Computed values

Q: What does PBEsol on rescaled r2SCAN geometries give for N bound to the Al vacancy in cubic nickel monoaluminide (#221) (N coordination: 2 Ni + 3 Al, one Ni relocated (Ni site → Al site)) (remark: not checked against measurements; the lone vacancy reconstructs, with one Ni atom moved from its own site to a site of Al)?
A: The binding energy of interstitial nitrogen to the vacancy excluding ZPE (positive for attraction) is 1.08 eV and the N–vacancy binding energy (relative to interstitial N, positive for attraction, with r2SCAN ZPE correction) is 1.08 eV.

Task: estimate the r2SCAN+rVV10 on rescaled r2SCAN geometries result for N bound to a monovacancy in cubic platinum (#225) (N at a site neighboring 4 Pt) (remark: not checked against measurements; run without spin, though r2SCAN would give the crystal moments; a site further from the vacancy may bind it more).
Answer: binding energy of interstitial nitrogen to the vacancy excluding ZPE (positive for attraction) 0.11 eV and N–vacancy binding energy (relative to interstitial N, positive for attraction, with r2SCAN ZPE correction) 0.12 eV

Task: estimate the PBEsol on rescaled r2SCAN geometries result for N bound to a monovacancy in cubic iridium (#225) (N at a site neighboring 3 Ir) (remark: not checked against measurements).
Answer: binding energy of interstitial nitrogen to the vacancy excluding ZPE (positive for attraction) 0.99 eV and N–vacancy binding energy (relative to interstitial N, positive for attraction, with r2SCAN ZPE correction) 1.03 eV

Q: What does RPBE give for N bound to a monovacancy in hexagonal cobalt metal (#194) (ferromagnetic state, N–Co coordination number 5) (remark: not checked against measurements)?
A: The binding energy of interstitial nitrogen to the vacancy excluding ZPE (positive for attraction) is 0.48 eV and the E_bind(N_i–vacancy) incl. ZPE (attraction positive) is 0.48 eV.

Task: estimate the r2SCAN meta-GGA result for N bound to the Si vacancy in orthorhombic nickel monosilicide (#62) (2 Si and 2 Ni neighbouring N, after migration of one Ni from its own sublattice to that of Si) (remark: not checked against measurements).
Answer: binding energy of interstitial nitrogen to the vacancy excluding ZPE (positive for attraction) 0.68 eV and E_bind(N_i–vacancy) incl. ZPE (attraction positive) 0.67 eV

Q: What does RPBE on rescaled r2SCAN geometries give for N bound to the Al vacancy in cubic purple gold (#225) (N–Al coordination number 4, V_Al rearranged to V_Au + Au_Al) (remark: not checked against measurements)?
A: The binding energy of interstitial nitrogen to the vacancy excluding ZPE (positive for attraction) is 1.27 eV and the N–vacancy binding energy (relative to interstitial N, positive for attraction, with r2SCAN ZPE correction) is 1.28 eV.

Q: What does r2SCAN+rVV10 on rescaled r2SCAN geometries give for N trapped at a vacancy of Ir in IrSi (Pnma) (N next to 3 Si and 1 Ir) (remark: not checked against measurements)?
A: The binding energy of interstitial nitrogen to the vacancy excluding ZPE (positive for attraction) is 1.76 eV and the N–vacancy binding energy (relative to interstitial N, positive for attraction, with r2SCAN ZPE correction) is 1.77 eV.

Q: What does r2SCAN meta-GGA give for N bound to the Al vacancy in cubic rhodium aluminide (#221) (4 Al and 1 Rh neighbouring N, after migration of one Rh from its own sublattice to that of Al) (remark: not checked against measurements)?
A: The binding energy of interstitial nitrogen to the vacancy excluding ZPE (positive for attraction) is 0.14 eV and the E_bind(N_i–vacancy) incl. ZPE (attraction positive) is 0.14 eV.

Task: estimate the PBEsol on rescaled r2SCAN geometries result for N bound to a monovacancy in cubic molybdenum (#229) (N at a site neighboring 5 Mo) (remark: not checked against measurements).
Answer: binding energy of interstitial nitrogen to the vacancy excluding ZPE (positive for attraction) 1.94 eV and N–vacancy binding energy (relative to interstitial N, positive for attraction, with r2SCAN ZPE correction) 1.94 eV

Q: What does r2SCAN meta-GGA give for N trapped at a vacancy of C in TaC (Fm-3m) (N next to 6 Ta) (remark: not checked against measurements)?
A: The binding energy of interstitial nitrogen to the vacancy excluding ZPE (positive for attraction) is 5.23 eV and the E_bind(N_i–vacancy) incl. ZPE (attraction positive) is 5.29 eV.

Q: What does r2SCAN+rVV10 on rescaled r2SCAN geometries give for N trapped at a vacancy of Ti in TiAl (P4/mmm) (N next to 2 Al and 3 Ti) (remark: not checked against measurements; run without spin, though r2SCAN would give the crystal moments; a site further from the vacancy may bind it more)?
A: The binding energy of interstitial nitrogen to the vacancy excluding ZPE (positive for attraction) is 0.03 eV and the N–vacancy binding energy (relative to interstitial N, positive for attraction, with r2SCAN ZPE correction) is 0.04 eV.

Task: estimate the r2SCAN meta-GGA result for N bound to the Si vacancy in cubic trinickel silicide (#221) (N adjacent to 1 Si and 4 Ni) (remark: not checked against measurements).
Answer: binding energy of interstitial nitrogen to the vacancy excluding ZPE (positive for attraction) 1.14 eV and E_bind(N_i–vacancy) incl. ZPE (attraction positive) 1.16 eV

Task: estimate the RPBE result for N trapped at a vacancy in Ni (Fm-3m) (ferromagnetic, N next to 5 Ni) (remark: not checked against measurements).
Answer: binding energy of interstitial nitrogen to the vacancy excluding ZPE (positive for attraction) 0.39 eV and E_bind(N_i–vacancy) incl. ZPE (attraction positive) 0.39 eV

Q: What does r2SCAN meta-GGA give for N trapped at a vacancy of Si in RhSi (Pnma) (N next to 2 Si and 3 Rh) (remark: not checked against measurements)?
A: The binding energy of interstitial nitrogen to the vacancy excluding ZPE (positive for attraction) is 1.10 eV and the E_bind(N_i–vacancy) incl. ZPE (attraction positive) is 1.14 eV.

Task: estimate the PBEsol on rescaled r2SCAN geometries result for N bound to the Ti vacancy in tetragonal titanium trialuminide (#139) (N adjacent to 4 Al and 1 Ti) (remark: not checked against measurements).
Answer: binding energy of interstitial nitrogen to the vacancy excluding ZPE (positive for attraction) 0.00 eV and N–vacancy binding energy (relative to interstitial N, positive for attraction, with r2SCAN ZPE correction) 0.01 eV

Task: estimate the RPBE on rescaled r2SCAN geometries result for N trapped at a vacancy of Al in OsAl (Pm-3m) (N next to 2 Al and 3 Os, one Os atom moved from its own site to a site of Al) (remark: not checked against measurements; the lone vacancy reconstructs, with one Os atom moved from its own site to a site of Al).
Answer: binding energy of interstitial nitrogen to the vacancy excluding ZPE (positive for attraction) 0.80 eV and N–vacancy binding energy (relative to interstitial N, positive for attraction, with r2SCAN ZPE correction) 0.80 eV